Simulation summary

* MgO (Fm-3m), Cu on Mg's site, charge 0, spin 1/2, about D4h symmetry, nucleus: Mg with 6 O at 2.06 to 2.11 Å, 4.22 Å from the atom with the most spin, mean of 4 alike: hybrid DFT (HSE06) (remark: the isotropic part lacks core polarization) ²⁵Mg A-tensor eigenvalue closest to zero -0.30 MHz, ²⁵Mg HFC principal component A_ii (middle in magnitude) -0.30 MHz, largest-magnitude principal value of the ²⁵Mg hyperfine tensor -0.67 MHz